Computed values

r2SCAN meta-GGA gives Mn at the Ir(111)/TaN(0001) coincidence interface with N-terminated WC-type TaN (substitution at the most open Ir site, coverage one solute per 1.02 nm², 16 and 13 surface cells matched, relative rotation 13.9°, TaN strained 2.7% and 2.7%) (remark: not checked against measurements; an idealized interface, with no sites tried inside the TaN) a ΔE$_{seg}$ (bulk Ir substitutional reference, negative = exothermic segregation) of -0.78 eV.
r²SCAN+rVV10 gives a wurtzite Al$_{0.67}$Sc$_{0.33}$N(0001) capacitor with Ru(0001) electrodes under short-circuit boundary conditions (8 cation planes thick, ordered alloy with zigzag chains of the rarer cation, hcp Ru strained to fit the film, abrupt single-domain model, with 1/3 N removed for each outermost cation at its top interface, polarized away from the top interface) (remark: not checked against measurements) an E$_{z}$ in the film (+z along the out-of-plane polarization) of 2.4 MV/cm.